| formula | space group | system | functional | work function φ [eV] |
|---|---|---|---|---|
| ThFe3Al2 | P6/mmm | (10-11) surface | DFT-r2SCAN | 3.95 |
| HfTaAl6 intermetallic | P4/mmm, No. 123 | (111) surface | DFT-r2SCAN | 4.20 |
| hafnium antimonide (HfSb) | P213, No. 198 | (210) surface | DFT-r2SCAN | 4.39 |
| Ta4ZnB | P4/mcc | (100) surface | DFT-r2SCAN | 4.27 |
| Sc4Se3S (10-12) | P-3m1, No. 164 | - | DFT-r2SCAN | 3.06 |
| A15 W3Si (211) | - | - | DFT-r2SCAN | 4.37 |
| Hf3Se | Cmcm | (130) surface | r2SCAN+rVV10 | 3.92 |
| palladium indium selenide (Pd2InSe3) | P-3m1, No. 164 | (0001) surface | r2SCAN+rVV10 | 4.78 |
| calcium gadolinium oxide (CaGdO2) | R-3m, No. 166 | (0001) surface | r2SCAN+rVV10 | 3.58 |
| NiCuAl intermetallic | Cmcm, No. 63 | (131) surface, no spin | DFT-r2SCAN | 4.88 |
| Tb2MgGa2 intermetallic | P4/mbm, No. 127 | (310) surface | DFT-r2SCAN | 3.65 |
| cobalt palladium niobium selenide (Co2PdNb4Se12) | C2/m, No. 12 | (40-3) surface, no spin | r2SCAN+rVV10 | 5.57 |